At the r2SCAN+rVV10 level, Sr₂MnI₆ in P-31m, trigonal (remark: without LO-TO splitting) shows a top optical phonon of 152 cm⁻¹. At the r2SCAN+D3(BJ)-ATM+SOC level, InSbO3 in R3m (at 1.5 GPa) shows a volume of 15 Å³ per atom. According to PET-OMAD-S (machine-learned potential), NaBeSb in P-6m2, hexagonal (remark: without LO-TO splitting) has a top optical phonon of 529 cm⁻¹. According to r²SCAN, BaIrRhO6 in P312 (+0.5% uniaxial strain along [0001]) has a lattice constant a of 5.270 Å, a lattice constant c of 5.594 Å, a density of 6.521 g/cm³, a mean distance to the nearest neighbour of 2.018 Å, a shortest distance from Ir to its first shell of neighbours of 1.928 Å and a longest distance from Ir to its first shell of neighbours of 1.928 Å. At the vdW-DF-cx level, HfZr5Rh4Cu2 in I4mm shows a density of states within about 0.4 eV of the Fermi level of 0.860 states/eV per atom. At the HSE level, Nb₅Ag in Cmmm, orthorhombic (-1.5% uniaxial strain along [100]) shows a theoretical band gap of 0.0 eV. At the GGA-PBEsol level, Nb₆IrNi in Pm-3, cubic shows a resistivity at 300 K of 69 μΩ cm. At the r²SCAN level, AgAsO₃ in C2/m, monoclinic shows a mean electron mass of 0.28 electron masses. According to r²SCAN, Cu3Au-type Pt₃Sn (-1% biaxial strain in the (001) plane) (remark: without LO-TO splitting) has a top optical phonon of 177 cm⁻¹. According to GGA-PBEsol, BaCu₂Si in R-3m, rhombohedral has an elastic constant C13 of 23.98 GPa, an elastic constant C33 of 103.2 GPa, an elastic constant C44 of 13.71 GPa, a Drude plasma energy (mean over directions) of 4.698 eV, a Drude plasma energy (in the basal plane) of 5.336 eV and a Drude plasma energy (along c) of 3.046 eV. According to r²SCAN, Na2LiTaSSe3 in Cm has a highest zone-centre vibration of the computed cell of 434.6 cm⁻¹ and an energy of mixing from Li3TaSSe3 and Na3TaSSe3 in the R3m structure of -3.277 meV/atom. According to rMS-RPBEl, omega-phase niobium has a density of states within about 0.2 eV of the Fermi level of 0.962 states/eV per atom and a mean Fermi velocity of 4.476 10⁵ m/s. According to GGA-PBEsol, CoPt2Sn in P4/mmm (remark: not the ground state) has a density of states within about 0.2 eV of the Fermi level of 0.695 states/eV per atom, a mean Fermi velocity of 1.977 10⁵ m/s, a spin polarisation near the Fermi level of -63.28 %, a shear modulus (Hill average) of 92.38 GPa, a Young's modulus (Hill average) of 242.7 GPa and an elastic constant C11 of 308.9 GPa. At the HISS level, KAsF₄ in C2, monoclinic (+1.5% biaxial strain in the (001) plane, other dimensions held) shows a theoretical smallest direct gap of 7.166 eV. According to r²SCAN, In₃Ga₂Al₂P₇ in I-4m2, tetragonal (on the lattice of In3Ga2Al2As7) has a mean distance to the nearest neighbour of 2.515 Å and a mean distance from the P site to its 4 nearest neighbours of 2.538 Å. At the r2SCAN+rVV10 level, B3 beryllium selenide (+1% biaxial strain in the (001) plane) shows a theoretical band gap of 2.9 eV. As measured, unstrained BeSe (adamantine, F-43m) has a band gap of 4.3 eV (300 K). At the MACE-MPA-0 (machine-learned potential) level, Mg₃Y₂Sc in P4/mmm, tetragonal shows an elastic constant C44 of 43.15 GPa and a Poisson's ratio (Hill average) of 0.243. At the LAK level, WMoCo2 in Cmmm (on the lattice of TaMoCo2) shows a net moment of 0.9 μB per atom. According to r²SCAN, AgAuHgSiSeTe₃ in P1, triclinic has a volume of 30 Å³ per atom. At the PET-OMat-S (machine-learned potential) level, Zn₂GeS₄ in I-42m, tetragonal (remark: without LO-TO splitting) shows a top optical phonon of 373 cm⁻¹. According to LDA, CaLiSn in I4/mmm, tetragonal (on the lattice of CaLiBi) (remark: doubtful) has a density of states within about 0.2 eV of the Fermi level of 0.762 states/eV per atom. According to HSE, AuCuInGaTeSe3 in P1 has an energy of formation of -0.5 eV per atom. According to r²SCAN, Hg2SiSeS3 in P1 has an energy of formation of -0.4 eV per atom. At the TASK level, K2GaInO4 in P2/m (remark: doubtful) shows a hole mass (harmonic mean over directions) of 1.487 m_e. At the MS-B86bl level, WNi3Zn2 in P4/mmm shows a volume of 12 Å³ per atom. According to r²SCAN, CuNb₂Sb₃ in P-4m2, tetragonal (-0.75% uniaxial strain along [001]) has a lattice constant a of 3.770 Å, a lattice constant c of 8.346 Å, a density of 8.605 g/cm³, a mean distance to the nearest neighbour of 2.793 Å, a shortest distance from Nb to its first shell of neighbours of 2.857 Å and a longest distance from Nb to its first shell of neighbours of 2.990 Å. At the GGA-PBEsol level, LiRhSe₂ in R3m, rhombohedral shows a hole mass (harmonic mean over directions) of 1.543 m_e, a shear modulus (Hill average) of 13.19 GPa, a Young's modulus (Hill average) of 36.85 GPa, an elastic constant C11 of 116.9 GPa and an elastic constant C12 of 42.13 GPa. At the MACE-MPA-0+D3(BJ) (machine-learned potential) level, Y2O2BrI in P4mm (remark: doubtful: it relaxed to a cell whose proportions differ from the given one's by over 8%) shows a shear modulus (Hill average) of 39.34 GPa, a Young's modulus (Hill average) of 95.72 GPa, an elastic constant C11 of 146.1 GPa, an elastic constant C12 of 33.71 GPa, an elastic constant C13 of 28.77 GPa and an elastic constant C33 of 67.21 GPa. According to rVV10, ScIr₂Ga₄ in R-3m, rhombohedral has a density of states within about 0.2 eV of the Fermi level of 0.533 states/eV per atom. According to GAM, Ti₅Pb in Cmmm, orthorhombic has a density of states within about 0.2 eV of the Fermi level of 1.332 states/eV per atom. At the r2SCAN+SOC level, SrMg₂Rh in R3m, rhombohedral shows a density of states within about 0.2 eV of the Fermi level of 0.459 states/eV per atom and a mean Fermi velocity of 5.304 10⁵ m/s. According to GGA-PBEsol, K₂MgGeSe₄ in I-42m, tetragonal (+1.2% biaxial strain in the (110) plane) has a volume of 27 Å³ per atom.